Simulation summary

According to r2SCAN, harmonic, orthorhombic ruthenium sesquisilicide has a lowest Γ-point optical phonon frequency (r2SCAN, negative if imaginary) of 74 1/cm, a highest q = 0 phonon frequency from the analytic part of the r2SCAN dynamical matrix of 512 1/cm, a r2SCAN minimum phonon frequency ω_min over cell-doubling modes (< 0 if imaginary) of 57 1/cm, a r2SCAN imaginary soft-mode frequency (most negative value, 0 if none) of 0 1/cm, a highest frequency in the r²SCAN phonon dispersion of 515 1/cm and an average phonon frequency (r2SCAN) of 279 1/cm. At the r2SCAN level, B2BaIrRu in I-4m2, No. 119 shows a magnetic moment of 0.00 μB per atom. According to HSE06, AgMoO8TeV in C2, No. 5 has a theoretical direct gap Eg^dir of 3.29 eV. According to HSE06, AgAuGaInO4 in Pmma, No. 51 has a magnetic moment of 0.00 μB per atom.